DFT results

[PET-OMat-S+D3(BJ) (machine-learned potential)] Sb4O2S2TeSe (space group No. 8): mean atomic volume = 22.9 Å^3/atom
[LDA] ScSn3C3N (space group No. 6): mean atomic volume = 15.0 Å^3/atom
[r2SCAN+SOC] NbMo6 (space group No. 166): mean atomic volume = 15.9 Å^3/atom
[PBEsol] Ca3La3Rh3Pd2Pt (space group No. 5) (remark: doubtful: it relaxed to a cell whose proportions differ from the given one's by over 8%): mean atomic volume = 22.5 Å^3/atom
[PBEsol] TiAu4Al (space group No. 65): mean atomic volume = 16.2 Å^3/atom
[PET-OMAD-S (machine-learned potential)] GaAl3As2PSb (space group No. 6), -0.5% biaxial strain in the (001) plane: mean atomic volume = 23.5 Å^3/atom
[PBEsol] K2FeGeTe4 (space group I-42m), -0.5% uniaxial strain along [001]: mean atomic volume = 30.9 Å^3/atom
[HSE06] Ba2MgCrO6 (space group No. 225): mean atomic volume = 12.4 Å^3/atom
[r2SCAN] Zr6AgP2 (space group No. 189): mean atomic volume = 19.7 Å^3/atom
[LDA] Sr4PbS5 (space group No. 87): mean atomic volume = 25.7 Å^3/atom
[optB88-vdW] HfPtGa (space group P63/mmc): mean atomic volume = 17.2 Å^3/atom
[LDA] Ti2Ag (space group I4/mmm), +1% uniaxial strain along [100]: mean atomic volume = 16.1 Å^3/atom
[MACE-MPA-0 (machine-learned potential)] Ca2PtO4 (space group No. 65): mean atomic volume = 14.6 Å^3/atom
[MACE-MPA-0 (machine-learned potential)] GeSi7 (space group No. 25): mean atomic volume = 20.8 Å^3/atom
[BEEF-vdW] La2NbAsO8 (space group No. 119), +1% biaxial strain in the (100) plane: mean atomic volume = 16.5 Å^3/atom
[r2SCAN] Fr2Ag3I2Br3 (space group No. 12): mean atomic volume = 37.3 Å^3/atom